compound; symmetry; system; functional; remark; result
freestanding Hf0.5Zr0.5O2 membrane with (100) faces and 6 cation layers, derived from the centrosymmetric Pbcn polymorph; -; uncapped, strained -3% along both in-plane axes, Hf and Zr each occupying every other cation plane, face indexed on a 4.9 × 5.7 × 5.2 Å lattice; r2SCAN+rVV10; "not checked against measurements; it may have no barrier to the lower form; only metastable"; "surface energy (mean of both faces, relative to the equally strained crystal) 2.31 J/m²; energy relative to the bulk monoclinic (P21/c) phase without strain 826.7 meV per cation; energy above the lowest structure found for this film 184 meV per cation; magnitude of the difference between its faces' vacuum levels 0.27 eV"
cobalt; P6_3/mmc, No. 194; (0 1 -1 10) free surface, vicinal to (0001), no surface reconstruction; LDA on rescaled PBEsol geometries; not checked against measurements; surface energy 3.03 J/m²